crystal & space group & case & theory & remark & result \\
\hline
tungsten molybdenum silicide (W$_{2}$MoSi$_{6}$) & C222, orthorhombic & (001) slab, 6.6 Å slab & DFT-LDA & - & work function 4.56 eV \\
MnAsO$_{3}$ & R3m, rhombohedral & - & WC & - & density of states within about 0.4 eV of the Fermi energy 0.149 states/eV per atom; spin polarization near the Fermi level 96.71 %; highest spin moment of any atom 3.249 μB \\
intermetallic TiWAl$_{6}$ & P4/mmm, tetragonal & - & DFT (PBEsol) & - & computed E$_{g}$ 0.00 eV \\
hafnium niobium chromium nitride (HfNbCrN$_{3}$) & P3m1, trigonal & O$_\text{N}$ center (next to 3 Hf and 3 Nb), site fraction 1/12 & DFT (PBE) & doubtful: the cells may differ in a second way, such as a distortion that only some of them made, so their differences needn't come from the stated change & unit cell dimension a 3.130 Å; unit cell dimension c 7.453 Å; ⟨d⟩ from the doped site to its 6 NNs 2.339 Å; ΔV$_{atom}$/V$_{atom}$ -0.648 % \\
CsReN2F2 & C2/c & (001) surface, 12.2 Å film & PBE0@PBE & - & computed E$_{g}$ 3.19 eV \\
scandium indium gallium oxide (ScInGa$_{2}$O$_{6}$) & R3, rhombohedral & - & DFT (PBEsol) & - & ε(0) 16.2 \\
Ga$_{2}$SeS & P3m1, trigonal & neutral V$_\text{Ga}$ center (site 8 of 8), 48-atom simulation cell, with respect to the elemental phases & PBEsol+D3 & doubtful: it includes the strain energy of another functional's geometry & defect formation enthalpy ΔH$_{f}$ 3.21 eV \\
Ga$_{3}$PAs$_{2}$ & Imm2, orthorhombic & (010) slab, 17.8 Å slab & DFT (r2SCAN) & - & computed minimum vertical band gap 1.562 eV \\
platinum palladium germanide (PtPdGe$_{2}$) & Pmn2$_{1}$, orthorhombic & (100) slab, 7.4 Å slab & DFT (PBE) & - & mean NN distance 2.494 Å; slab thickness between the outermost nuclei 5.625 Å; shortest nearest-neighbor distance 2.458 Å \\
In$_{2}$PBr & Pmn2$_{1}$, orthorhombic & two-dimensional structure, 1 ML & HSE06@PBE & - & VBM depth below vacuum 5.78 eV \\
ε-Ti2N & P42/mnm & neutral N vacancy, 24-atom cell, Ti-rich & DFT (PBE) & - & defect formation enthalpy ΔH$_{f}$ 0.25 eV \\
titanium monosilicide & - & (100) slab, approximately 10 Å thick & DFT (PBEsol) & - & density of states within about 0.2 eV of the Fermi energy 0.575 states/eV per atom \\
Ta2VB6 & R-3m & Fe substituting for V, 1 in 4 & DFT (PBE) & - & substitution energy E$_{sub}$ 1.92 eV \\
beta-InGaO$_{3}$ & - & (100) slab, 19.1 Å slab & DFT (PBE) & - & EA 5.01 eV \\
intermetallic Zr$_{3}$Al & - & (0001) slab, approximately 10 Å thick & DFT (PBEsol) & - & work function 4.09 eV \\
intermetallic LiAg & P6$_{3}$/mmc, hexagonal & (10$\bar{1}$0) slab, 12.7 Å slab & PW91 & - & density of states within about 0.2 eV of the Fermi energy 0.348 states/eV per atom \\
zirconium tantalum niobium nitride (Zr$_{2}$TaNb$_{5}$N$_{5}$) & Pmm2, orthorhombic & - & DFT (PBE) & - & density of states within about 0.4 eV of the Fermi energy 0.590 states/eV per atom \\
zinc-blende SiGe & - & - & DFT-LDA & - & G$_{H}$ 62.35 GPa; aggregate Young's modulus Y (VRH) 150.6 GPa; C$_{11}$ 148.5 GPa; C$_{12}$ 54.39 GPa; C$_{44}$ 75.26 GPa; polycrystalline Poisson's ratio ν (Hill average) 0.207 \\
gallium aluminum nitride (Ga$_{3}$AlN$_{4}$) & Amm2, orthorhombic & neutral V$_\text{N}$ center (next to 4 Ga), simulation box of 32 atoms & DFT-LDA & doubtful & net spin magnetisation per cell 0.137 μB; highest spin moment of any atom 0.017 μB \\
Ge$_{3}$Sn$_{3}$N$_{8}$ & R$\bar{3}$m, rhombohedral & - & PET-OMAD-S (machine-learned potential) & - & C$_{44}$ 112.6 GPa; highest Γ-point phonon frequency of the simulation cell 787.1 1/cm; polycrystalline Poisson's ratio ν (Hill average) 0.249; empirically estimated Vickers hardness 18.25 GPa; aggregate compressional wave velocity V$_{P}$ 7.176 km s⁻¹; polycrystalline shear wave velocity 4.146 km s⁻¹ \\
24H-cadmium iodide & - & two-dimensional structure, 2-layer & PBE0@PBE & - & VBM depth below vacuum 7.29 eV \\
intermetallic WMo$_{6}$ & C2/m, monoclinic & (110) slab, 12.9 Å slab & DFT (PBEsol) & - & mean NN distance 2.622 Å; slab thickness between the outermost nuclei 11.91 Å; shortest nearest-neighbor distance 2.507 Å \\
tantalum niobium nitride (TaNbN) & P31m, trigonal & - & PET-MAD-S 1.6 (machine-learned potential) & - & volume 13.4 Å³/atom \\
magnesium zinc oxide (MgZn$_{3}$O$_{4}$) & Cm, monoclinic & - & MACE-MPA-0 (machine-learned potential) & - & volume 12.3 Å³/atom \\
gallium aluminum arsenide (Ga$_{2}$Al$_{3}$As$_{5}$) & Cm, monoclinic & (11$\bar{2}$0) slab, 8.0 Å slab & hybrid DFT (HSE06) & - & computed minimum vertical band gap 2.184 eV \\
tantalum niobium carbide (TaNbC$_{2}$) & R$\bar{3}$m, rhombohedral & W$_\text{Nb}$ center, site fraction 1/7 & r2SCAN+rVV10 & doubtful: it includes the strain energy of another functional's geometry & substitution energy E$_{sub}$ 1.74 eV \\
tin zinc oxide (Sn$_{7}$ZnO$_{8}$) & Cm, monoclinic & two-dimensional structure, 2-layer & PBE+D3(BJ) & doubtful & VBM depth below vacuum 4.81 eV \\
KNaGeF$_{6}$ & F$\bar{4}$3m, cubic & - & PET-MAD-S 1.6 (machine-learned potential) & - & formation energy -2.97 eV per atom \\
CaPd3O4 & Pm-3n & N substituting for O, 1 in 16 & DFT (PBEsol) & - & substitution energy E$_{sub}$ 2.75 eV \\
PdNiGeSi & - & (010) slab, roughly 12 angstroms thick, using the ordered phase's crystallographic axes & DFT (PBEsol) & - & work function 4.81 eV \\
zirconium tin selenide (ZrSnSe$_{4}$) & - & neutral Se$_\text{Sn}$ center in a sheet, simulation box of 36 atoms & hybrid DFT (HSE06) & doubtful: the step to a band edge, which was taken from another method's bands, may not hold here & computed energy gap between occupied and unoccupied states 0.284 eV \\
SnGe & F-43m & (110) surface, 8.7 Å film, hydrogen-capped & vdW-DF-cx & - & VBM depth below vacuum 4.56 eV \\